DFT results

1. tetragonal CaMgPb in P4/nmm: DFT-r2SCAN formation energy from the elements -0.56 eV/atom